Within rev-vdW-DF2, SiHF2 on Rh(100) is found to have a shortest bond from adsorbate Si to surface Rh of 2.30 Å, a F-Si bond length within the adsorbate of 1.63 Å and a Si-H bond length within the adsorbate of 1.49 Å.